Within r2SCAN, a Sn8Zn7CuAs16(114) slab (I-4, #82) is found to have a surface energy γ of 0.7 J m-2.

a Cr8Sr7BaO32(100) slab (P1, #1) (spin polarization neglected) was studied in r2SCAN, where its surface energy γ equals 0.4 J m-2.